* SnSr₄N₄ (space group P-1): r²SCAN average volume per atom 19.3 Å³ per atom